We ran VASP (PBEsol with hybrid band edges) on tantalum-doped WS2 with a dopant concentration of 10^20.7 cm⁻³, grown at 1100 °C and anion share 0.9 (remark: an upper limit) and found that its log₁₀(compensating charge density/cm⁻³) is 12.
We ran HSE (25% exact exchange in Si, 33% in Ge) defect energies with mass action on 10^20.15 cm⁻³ Ga-doped Ge after growth at 520 °C in 10^−1 bar of hydrogen followed by an anneal at 300 °C (remark: an upper limit) and found that its log₁₀(compensating charge density/cm⁻³) is 12.